Computed values

With DFT-r2SCAN, we obtain for a neutral Ba vacancy in BaP2Pt2 (No. 139) (25-atom cell) a density of states N(E) averaged over approximately EF ± 0.4 eV of 0.314 states/eV per atom.